Computed values

ordered InP0.5As0.5 [R3m, rhombohedral] by PBE+D3 => V/N 27.5 Å³ per atom